Computed values

Formula & Space group & Case & Functional & Remark & Result \\
\hline
reaction Sc(cyclo[CCHCHCHCH])(Me-amd)(Cp)* → Sc(Me-amd)(Cp)* + cyclo[CCHCHCHCH]* on Al/Sc-terminated Al3Sc(111) & - & Me-amd: N,N'-dimethylacetamidinate & RPBE//rev-vdW-DF2 & - & activation barrier from the adsorbed reactant 0.48 eV \\
hydroxylated bixbyite In2O3(111), with 3.4 bridging OH per nm² & - & reaction O-H* + Si2Cl6 → O-Si(SiCl3)Cl2* + HCl (first ligand exchange; SiCl3 = trichlorosilyl), 1.78 nm² cell & r2SCAN+rVV10 & other bonds change too & zero-point correction to the activation barrier (from the adsorbed state) -0.07 eV; zero-point correction to the transition-state energy (relative to the separated reactants) 0.00 eV; zero-point correction to the reaction energy (from the separated reactants to the separated products) -0.10 eV \\
K3Au5Tl & Imma & r2SCAN-optimized geometry with lattice parameters a < c < b & PBEsol & - & ballistic conductance per area (across the (001) plane) 0.174 ×10¹⁵ S/m²; ballistic conductance per area (across the (100) plane) 0.223 ×10¹⁵ S/m²; ballistic conductance per area (across the (010) plane) 0.158 ×10¹⁵ S/m²; ballistic conductance per area (across the (110) plane) 0.221 ×10¹⁵ S/m²; ballistic conductance per area (across the (101) plane) 0.208 ×10¹⁵ S/m²; ballistic conductance per area (across the (011) plane) 0.169 ×10¹⁵ S/m² \\
(001) face of silicon (2×1 structure, rest of the surface covered with H) & - & band of the symmetric Ge-H stretch of GeH3 bonded to Ge (one mode per cell) at the reacting site after the step Ge2H6(g) → GeH3* + GeH3* (at neighbouring atoms of two dimers in one row (bare Si and bare Ge)), A_cell = 2.4 nm² & PBEsol & the product may have lower forms & harmonic wavenumber 2057 cm-1 \\
Ir(111), with a quarter layer of O in fcc hollows (2×2) & - & N atom (bonded to 2 C and Hf, and to Ir of the surface; one of 2 alike) of intact adsorbed Hf(NMe2)4, coverage 0.98 per nm² & r2SCAN+rVV10 & - & bond length N-C 1.48 Å; bond length N-Hf 2.38 Å; bond length N-Ir (to the surface) 2.18 Å; height above the adsorbate-free surface's top heavy atom 1.1 Å \\
LiAl & Fd-3m & randomly distributed substitutional Li on Al sites, concentration 12% on the aluminum sublattice, 6.2 per 100 sites overall & PBEsol & - & root-mean-square displacement of the atoms from their lattice sites 0.04 Å; largest principal strain against the perfect crystal at equal volume (in any cell, uncertain by up to 2 points) 0.3 % \\
OH-terminated wz-CoO(0001), 5.7 bridge-bonded OH per nm², a model for cobalt's native oxide & - & HfCl4 adsorbed on a full inhibitor layer of acetic acid (bound by AcOH + OH* → C2H3O2* + H2O; 5.7 per nm²), less one molecule per cell,, at a gas pressure of 10 Pa, in a 1.40 nm² simulation cell & transition-state theory on r2SCAN+rVV10 & not checked against measurements; with estimated vibrations & log10 of the equilibrium fractional coverage by the intact molecule, ignoring reactions (250 °C) 0.0 \\
α-Al2O3 & R-3c & H interstitial next to Ca incorporated on the Al sublattice, charge state +2, C1 symmetry & HSE06 at r2SCAN's lattice & - & bond length H-O (at the defect) 0.983 Å; distance H···O (to the nearest acceptor that the defect's H faces) 1.772 Å \\
amorphous multicomponent oxide with In, Ga and Zn cations in a mole ratio of 1:4:1 & - & Ga atom (neighbours O at 1.83, 1.88, 1.89 and 2.00 Å; nearest metal Ga at 2.93 Å; 2.23 Å from the defect) at an O vacancy (charge +1; the missing O was bonded to 1 In and 2 Ga; nearest metals Ga at 1.7 Å, Ga at 2.2 Å, In at 2.5 Å, Ga at 3.1 Å and Ga at 3.4 Å) & HSE06 on r2SCAN geometries & not checked against measurements; a learned potential made the glass; this method's Ga and In couplings were 30 to 70% too small in two measured radicals; the isotropic part lacks core polarization; this form is never the stable one in HSE06 & isotropic ⁶⁹Ga hyperfine coupling 83.0 MHz; principal ⁶⁹Ga hyperfine value (smallest in size) 74.0 MHz; principal ⁶⁹Ga hyperfine value (middle in size) 75.0 MHz; principal ⁶⁹Ga hyperfine value (largest in size) 101 MHz \\
model native oxide of Cu: Cu2O(100), bridging OH coverage 5.6 per nm² & - & bis(ethylcyclopentadienyl)ruthenium adsorbed on a full inhibitor layer of aniline (bound by aniline + OH* → C6H6N* + H2O; 4.2 per nm²), at a gas pressure of 10 Pa, in a 1.43 nm² simulation cell & transition-state theory on optB88-vdW//r2SCAN+rVV10 & not checked against measurements; with estimated vibrations & log10 of the equilibrium fractional coverage by the intact molecule, ignoring reactions (250 °C) -6.4 \\
an extra Cu atom in amorphous Si3N4 & - & charge +2, mean over cells' lowest sites & r2SCAN & a learned potential made the glass; the guest binds to a flaw of the glass in some cells & Bader charge of Cu 0.88 e; net spin moment 1 μB \\
the gas-phase ion-pair formation e⁻ + Ir(thd)(CO) → Ir(thd)⁻ + CO⁺ + e⁻ & - & thd: 2,2,6,6-tetramethyl-3,5-heptanedionato & B2GP-PLYP-D3(BJ)//ωB97X-D3(BJ) & not checked against measurements; a ground state's spin is unsure; spin-contaminated & thermochemical threshold energy at 0 K 16.71 eV \\
4H-SiC(0001) surface with one OH group bonded to each topmost Si & - & reaction O-H* + HfCl4 → O-HfCl3* + HCl, at a gas pressure of 10 Pa, in a 0.98 nm² simulation cell & transition-state theory on ωB97M-V//r2SCAN+rVV10 & r2SCAN+rVV10 missed its lab check on sticking probabilities; an unconfirmed saddle; on the hexagonally stacked one of this polytype's two terraces; with estimated vibrations & log10 of the net rate per site in s⁻¹, ignoring competing reactions (150 °C) 4.2; log10 of the net rate per site in s⁻¹, ignoring competing reactions (250 °C) 4.1; log10 of the net rate per site in s⁻¹, ignoring competing reactions (350 °C) 4.1; log10 of the net rate per site in s⁻¹, ignoring competing reactions (450 °C) 4.0 \\
amorphous multicomponent oxide with In, Ga and Zn cations in a mole ratio of 2:2:1 & - & H atom (of a hydroxyl; nearest O at 0.967 and 2.38 Å; its O has Ga at 1.89 Å (which has 4 O), Zn at 2.15 Å (5 O)) at interstitial H (charge +1; as a hydroxyl; nearest metals Ga at 2.3 Å, Zn at 2.6 Å, Ga at 2.9 Å, In at 3.1 Å and Ga at 3.2 Å) & LAK on r2SCAN geometries & such values missed their lab check, which had only other elements; a learned potential made the glass; includes a lasting rearrangement of the glass & quadrupole coupling C_Q of ²H 0.299 MHz; field-gradient asymmetry η 0.07 \\
near-interface oxygen vacancy in a-SiO2/a-InGaZnO4 & - & 5.9 Å into the amorphous SiO2 from interface 2, total charge 0, reaction: Si-Si + H2 → Si-H + H-Si & r2SCAN + transition-state theory with a kT/h prefactor & one path at one site in one model; may include a change elsewhere in the stack; not checked against measurements & log10 of the zero-point-corrected forward rate per second (at 125 °C) -19.3; log10 of the zero-point-corrected forward rate per second (at 400 °C) -5.9; log10 of the zero-point-corrected reverse rate per second (at 125 °C) -11.4; log10 of the zero-point-corrected reverse rate per second (at 400 °C) -1.2 \\
gaseous [GaCl2(NMe2)]2 & - & - & PBE0-D3(BJ) & - & Ga-Cl distance (centre to ligand) 2.144 Å; Ga-N distance (centre to ligand) 1.992 Å; intrinsic atomic orbital charge on the central Ga 0.81 e; Bader charge on the central Ga 1.66 e; distance between the two central atoms 2.830 Å \\
amorphous In-Ga-O with In:Ga = 3:1 & - & O atom (bonded to 4 In; to 3 In without the defect; 3.99 Å from the defect) at interstitial H (charge -1; as H on metal; nearest metals In at 1.8 Å, In at 1.9 Å, Ga at 2.8 Å, Ga at 3.2 Å and In at 3.5 Å) & HSE06 on r2SCAN geometries & such values missed their lab check; a learned potential made the glass; usually not the lowest form at this charge & quadrupole coupling C_Q of ¹⁷O -3.13 MHz \\
O interstitial defect in amorphous Ga2O3 & - & charge -2, as an oxide ion, with O bonded to Ga at 1.93 Å, Ga at 2.00 Å, Ga at 2.07 Å, Ga at 2.34 Å & r2SCAN & a learned potential made the glass & highest harmonic wavenumber of the defect's atoms, with the host held 542 cm-1; Bader charge of that O -1.35 e \\
gaseous Sr(OH) & - & name: hydroxostrontium & ωB97M-V without VV10//ωB97X-D3(BJ) & not checked against measurements & mean static electronic polarizability 25.4 Å³ \\
HfO2/SiO2/strained-Si0.75Ge0.25(001) stack (Si in-plane lattice parameter) & - & Si atom (bonded to 2 O at 1.63 to 1.64 Å, 1 Si at 2.36 Å and 1 Ge at 2.45 Å; 4.6 Å from the defect's centre; 0.2 Å into the Si0.75Ge0.25 from the Si0.75Ge0.25/SiO2 interface at the channel's upper face) at interstitial H (charge +1; 0.9 Å into the Si0.75Ge0.25 from the Si0.75Ge0.25/SiO2 interface at the channel's upper face) in a stack & r2SCAN ΔSCF on HSE06 geometries & atoms' shifts narrowly missed their lab check; one small model of the interface; the alloy is an ordered stand-in; the frozen core made Si's shifts 12% too large in test molecules & core-level Si 2p binding-energy shift (relative to the same atom without the defect) 0.24 eV \\
HfSi & Pnma & Si-on-Hf antisite defect & RPBE + dilute-defect thermodynamics & not checked against measurements & effective formation energy at low temperature (stoichiometric crystal) 2.86 eV \\
hcp Ru(0001) / N-terminated rocksalt TiN(111) (3 atomic planes) / hcp Ru(0001) & - & bottom-to-top order, 9:7:9 commensurate interface supercell (surface cells per layer), max. strain 1.6%, layer-to-layer twist of close-packed rows 19°, then 19° & r2SCAN + Landauer transport & this method missed its lab check on sharp joins of pure metals; an idealized interface & specific resistance 3.05 fΩ m²; mean electron reflection probability 83.9 %; Landauer conductance per area 0.2749 ×10¹⁵ S/m² \\
polar Pca2₁ Hf0.5Zr0.5O2 containing Gd on 6.25% of cation sites together with compensating O-site vacancies on 1.56% of O sites & - & (001)-oriented film at 0% epitaxial strain, biaxial, one Hf15Zr15Gd2O63 special quasirandom structure, uniform switching through the t-phase & HSE06 on r2SCAN+rVV10 geometries & not checked against measurements & switching barrier 48.0 meV per formula unit \\
H2O2 + SiH(OSiH3)3 → H2O + Si(OH)(OSiH3)3 (in water) & - & undissociated species, c = 1 mol/L, pure H2O as implicit solvent only & DLPNO-CCSD(T)/CBS//B3LYP-D4 plus ωB97M-V/SMD solvation & checked against only a few measurements & Gibbs energy of reaction at 25 °C -454.7 kJ/mol \\